harmonic transition-state theory on RPBE//rev-vdW-DF2 gives the decomposition of surface-bound CH3C(C)C(CH3)CO to surface-bound CH2C(C)C(CH3)CO and hydrogen adatom on Ru(10-15) a base-10 logarithm of the forward reaction rate constant in s⁻¹ at 200 °C of 11.1, a base-10 logarithm of the forward reaction rate constant in s⁻¹ at 300 °C of 11.3, a base-10 logarithm of the forward reaction rate constant in s⁻¹ at 400 °C of 11.5 and a log10 of the reverse rate constant in s⁻¹ at 300 °C, per site at unit coverages of 7.0.
harmonic transition-state theory on RPBE//rev-vdW-DF2 gives the reaction Mo((CH3)3CN)2(N(CH3)2)2* → Mo((CH3)3CN)2(N(CH3)2)* + N(CH3)2* on Mo(110) precovered with 9.1 NH per nm² (slab cell with a surface area of 1.75 nm²) (remark: it may split as it lands; the layer rearranges into a higher form than its reference, and a lower one may exist; may be too fast, as any rise to the separated fragments isn't counted; the reactant is unbound in this method, so this means little) a base-10 logarithm of the forward reaction rate constant in s⁻¹ at 200 °C of -35.2, a base-10 logarithm of the forward reaction rate constant in s⁻¹ at 300 °C of -27.9 and a base-10 logarithm of the forward reaction rate constant in s⁻¹ at 400 °C of -22.8.
harmonic transition-state theory on RPBE//rev-vdW-DF2 gives F-precovered Rh(111) (11.9 × 10¹⁴ F cm⁻²): N2* → 2 N* (slab cell with a surface area of 1.01 nm²) (remark: the layer rearranges into a higher form than its reference, and a lower one may exist; the reactant is unbound in this method, so this means little) a base-10 logarithm of the forward reaction rate constant in s⁻¹ at 200 °C of -42.8, a base-10 logarithm of the forward reaction rate constant in s⁻¹ at 300 °C of -33.3 and a base-10 logarithm of the forward reaction rate constant in s⁻¹ at 400 °C of -26.6.